Task: estimate the r2SCAN result for magnesium molybdenum nitride (MgMoN2) (space group No. 160) (elements: metals).
Answer: ΔE for the lowest-energy site swap of two unlike atoms 5.22 eV

Task: estimate the r²SCAN+rVV10 result for LiMgCd2InS5 (space group No. 6).
Answer: ΔHf -1.00 eV/atom

Q: What does r2SCAN give for scandium hafnium oxide (Sc2HfO5) (space group No. 2)?
A: The V/N is 11.6 Å^3/atom.

Q: What does LAK give for ordered Sr6.5Ca13.5AlP14 (space group No. 143)?
A: The computed SOC-corrected band gap is 1.22 eV.

Q: What does HSE06, as a correction to r²SCAN+rVV10 give for the (001) surface of Rb4Li3CuSe2S2 (space group No. 115)?
A: The ionisation potential at the HSE06 level is 2.28 eV and the EA (HSE06, most stable surface) is -0.54 eV.

Q: What does r2SCAN give for the (201) surface of lanthanum bismuth aluminum oxide (LaBiAl2O6) (space group No. 36)?
A: The surface energy per unit area is 1.34 J/m^2.

Q: What does LDA give for the (010) surface of yttrium germanide (YGe3) (space group No. 63)?
A: The surface energy per unit area is 1.17 J/m^2.

Q: What does GW (G₀W₀@r²SCAN) give for MgHfN2 (space group I41/amd) (start: r²SCAN)?
A: The computed electronic band gap is 1.94 eV.

Q: What does MS2 give for iridium silicide (Ir5Si3) (space group No. 55)?
A: The computed electronic band gap is 0.00 eV.

Q: What does HSE06 give for Ca2Mg(CN2)3 (space group No. 167)?
A: The computed electronic band gap is 4.96 eV.

Q: What does r²SCAN+rVV10 give for the (021) surface of ordered Sn0.5Ge0.5P2N4 (space group No. 7) (remark: perhaps lowered by a distortion)?
A: The surface energy per unit area is 1.37 J/m^2.

Task: estimate the r²SCAN+rVV10 result for indium sulfide (InS) (space group No. 160).
Answer: ρ 4.63 g/cm³, decomposition energy ΔEd (compound minus competing phases) 14 meV per atom and E_coh per atom 3.55 eV/atom
Experimentally, InS (orthorhombic, Pnnm) has a density of 5.2 g/cm³ (298 K).

Q: What does an optimally tuned hybrid (PBE-based, with a spin-orbit correction) give for Cu2CdSiS4 (space group No. 7)?
A: The computed band gap indirectness (E_dir − Eg) from the optimally tuned hybrid is 0.00 eV.

Task: estimate the r2SCAN result for the (112) surface of Ti-Re-Os-Pd compound Ti4Re2OsPd (space group No. 123).
Answer: surface energy per unit area 2.91 J/m^2

Q: What does r2SCAN give for NaOH·H2O (space group No. 14)?
A: The ΔHf is -1.27 eV/atom.
Experimentally, NaOH(H2O) (Pbca) has a formation enthalpy of -1.266 eV/atom (298 K).

Q: What does PBEsol give for the (10-12) surface of nickel palladium germanide (NiPdGe) (space group No. 194) (spin-restricted) (remark: perhaps lowered by a distortion)?
A: The surface energy per unit area is 1.41 J/m^2.

Q: What does r²SCAN+rVV10 give for silver cadmium gallium telluride (AgCdGaTe3) (space group No. 8)?
A: The V/N is 31.7 Å^3/atom.

Q: What does PBEsol give for the (113) surface of actinium nickel carbide (AcNiC2) (space group No. 38) (spin-restricted)?
A: The surface energy per unit area is 1.25 J/m^2.

Task: estimate the r²SCAN+rVV10 result for Ga2P2HF (space group No. 31).
Answer: ΔHf -0.87 eV/atom

Task: estimate the r²SCAN+rVV10 result for barium palladium hydride (Ba2PdH4) (space group No. 11).
Answer: ρ 5.27 g/cm³ and E_coh per atom 3.21 eV/atom

Q: What does r2SCAN give for the (112) surface of ordered MgIn0.25Ga1.75Te4 (space group No. 81)?
A: The surface energy per unit area is 0.40 J/m^2.

Task: estimate the r2SCAN result for the (110) surface of Mg3Zn5Pt4O16 (space group Cmm2) (remark: may be polar).
Answer: surface energy per unit area 1.65 J/m^2

Q: What does HSE06 give for SrLuScGa2OS6 (space group No. 149)?
A: The computed minimum direct energy gap is 3.03 eV.

Task: estimate the r²SCAN+U result for monoclinic wolframite-type CuWO4 (space group P2/c).
Answer: shear modulus 59 GPa and modulus of elasticity 156 GPa

Q: What does r²SCAN+rVV10 give for the Pa-Fe compound PaFe (space group No. 63) (spin-restricted)?
A: The ΔHf is -0.01 eV/atom.

Task: estimate the r2SCAN result for calcium titanium oxide (CaTi2O5) (space group No. 59).
Answer: ρ 3.49 g/cm³, decomposition energy ΔEd (compound minus competing phases) 24 meV per atom and E_coh per atom 6.59 eV/atom

Task: estimate the RPA, on RPBE's structures result for the (110) surface of rhodium zinc germanide (Rh2ZnGe) (space group No. 225) (sites: 1).
Answer: RPA adsorption energy of H -0.43 eV

Task: estimate the r2SCAN result for PbLa7GaAl7O24 (space group No. 146).
Answer: clamped-ion permittivity ε∞ computed with the r2SCAN functional 4.74

Q: What does r²SCAN+rVV10 give for ordered Hg0.5Zn0.5BeTe2 (space group No. 82)?
A: The magnetization M is 0.00 Bohr magnetons per atom.

Task: estimate the r2SCAN result for niobium tungsten boride (NbWB) (space group No. 63).
Answer: shear modulus 182 GPa and modulus of elasticity 452 GPa

Task: estimate the r²SCAN+U result for CaMnGeO4 (space group Pnma).
Answer: ρ 4.32 g/cm³ and decomposition energy ΔEd (compound minus competing phases) 60 meV per atom

Task: estimate the r2SCAN result for AgInI2 (space group I4/mcm).
Answer: computed minimum direct energy gap 1.06 eV